First-principles data

formula & symmetry & system & experiment & functional & remark & result \\
\hline
intermetallic MoCo$_{2}$Al & P4/mmm & - & - & EAM (force field) & doubtful: it relaxed to a cell whose proportions differ from the given one's by over 8% & volume 14 A^3/atom \\
InAlGa2O6 & Cm & +3.6% uniaxial strain along [100] & - & r2SCAN meta-GGA & - & maximum distance from In to its first-shell neighbors 2.037 Å; avg. transverse strain ε$_{T}$ -3.620 % \\
calcium cadmium chloride CaCdCl$_{4}$ & - & atomically thin sheet, in-plane uniaxial ε = -3%, ⊥ shortest lattice translation & - & DFT (PBE) & - & E$_{strain}$ 3.577 meV/atom; in-plane uniaxial stress (+ tensile, − compressive) -0.687 N/m \\
intermetallic FeGa$_{13}$ & C2/m & - & - & PET-OMat-S (machine-learned potential) & without LO-TO splitting & top zone-centre optical mode 209 cm-1 \\
Cs4BiTaCl12 & R-3m & +0.5% biaxial strain in the (0001) plane & - & PBE0@PBE & - & calculated lowest direct bandgap 3.109 eV \\
In2GaAlP2As2 & Pm & +3.6% biaxial strain in the (010) plane & - & SevenNet-0 (machine-learned potential) & - & E$_{strain}$ 20.84 meV/atom; mean in-plane normal stress in the tension-positive convention 3.628 GPa \\
ordered CdSe$_{0.375}$Te$_{0.625}$ & Pm & Pm ordered phase, 50% dissimilar pairs & - & r2SCAN meta-GGA & - & E$_{form}$ -0.6 eV atom⁻¹ \\
ordered GeS$_{0.5}$Te$_{0.25}$Se$_{0.25}$ & Pm & - & - & DFT-LDA & doubtful: it includes the strain energy of another functional's geometry & E$_{form}$ -0.2 eV atom⁻¹ \\
ordered In$_{2}$Si$_{0.5}$Ge$_{1.5}$O$_{7}$ & R-3m & -3% strain along [1-100], no Poisson relaxation & - & DFT (PBE) & - & mean nearest-neighbour (NN) spacing 1.914 Å; shortest Ge nearest-neighbour distance 1.872 Å; maximum distance from Ge to its first-shell neighbors 1.920 Å \\
Au1 Br2 Cl1 Cs1 & Cm & (100) in-plane biaxial strain of -1% & - & PET-OMat-S+D3(BJ) (machine-learned potential) & - & volume 33 A^3/atom \\
yttrium scandium gallium nitride YSc$_{2}$GaN$_{4}$ & R-3m & using the YSc$_{2}$InN$_{4}$ cell parameters & - & r2SCAN meta-GGA & - & second-order elastic constant C$_{11}$ 288.1 GPa; second-order elastic constant C$_{12}$ 106.5 GPa; second-order elastic constant C$_{13}$ 48.02 GPa; second-order elastic constant C$_{33}$ 347.6 GPa; second-order elastic constant C$_{44}$ 60.98 GPa \\
anatase-type tin dioxide & I4$_{1}$/amd & - & SnO2 (tetragonal): band gap 3.6 eV (bulk value) & HSE06@PBE & - & calculated bandgap energy 3.3 eV \\
copper zinc hafnium selenide Cu$_{2}$ZnHfSe$_{4}$ & I-42m & at 4 GPa & - & DFT (PBEsol) & - & volume 21 A^3/atom \\
Nb2CN & R-3m & +2% biaxial strain in the (10-10) plane & - & DFT (PBEsol) & - & c lattice constant 15.64 Å; ρ$_{calc}$ 7.913 g/cc; mean nearest-neighbour (NN) spacing 2.188 Å; shortest C nearest-neighbour distance 2.161 Å; maximum distance from C to its first-shell neighbors 2.183 Å; strain component in the direction normal to (10-10) -1.347 % \\
hafnium titanium vanadium nitride HfTiVN$_{3}$ & P3m1 & - & - & r2SCAN meta-GGA & - & volume 10 A^3/atom \\
lutetium cobalt arsenide Lu$_{2}$Co$_{12}$As$_{7}$ & P-6 & - & - & DFT (PBE) & - & cell length a 9.333 Å; c lattice constant 3.690 Å \\
GeSe & - & sheet & - & HSE06 hybrid DFT & - & calculated lowest direct bandgap 1.558 eV \\
tantalum vanadium molybdenum selenide TaV$_{2}$MoSe$_{6}$ & R3 & - & - & DFT (PBE) & - & volume 20 A^3/atom \\
strontium titanium tin oxide Sr$_{2}$TiSnO$_{6}$ & P4/mmm & - & - & B3LYP & - & calculated lowest direct bandgap 4.922 eV \\
rock-salt CsF & Fm-3m & at 1 GPa & - & WC & - & m$_{e}$* 0.40 m0 \\
Ga$_{2}$S$_{2}$Se & P-3m1 & - & - & PBE+D3(BJ) & - & ρ$_{calc}$ 4.129 g/cc; cell length a 3.694 Å \\
InSbSe$_{3}$ & R3m & +1.5% (0001) biaxial strain & - & r2SCAN+D3(BJ) & - & m$_{e}$* 0.23 m0 \\
cadmium manganese telluride CdMnTe$_{2}$ & Cm & -0.75% (001) biaxial strain & - & DFT (PBEsol) & doubtful & m$_{e}$* 1.27 m0 \\
ordered AlP$_{0.25}$As$_{0.75}$ & P3m1 & - & - & TPSS & - & m$_{e}$* 0.35 m0 \\